InGaZnO4 (amorphous, low density, 5.24 g/cm³), O atom (bonded to 2 Ga and 1 Zn; 2.80 Å from the defect) at an O vacancy holding one H (charge +1; as H on metal; the missing O was bonded to 2 In and 1 Ga; nearest metals Ga at 1.8 Å, In at 2.3 Å, In at 2.4 Å, Ga at 3.3 Å and In at 3.4 Å)
functional: r2SCAN meta-GGA
remark: such values missed their lab check; a learned potential made the glass
nuclear quadrupole coupling constant C_Q of ¹⁷O: 5.42 MHz
quadrupolar asymmetry parameter ηQ: 0.35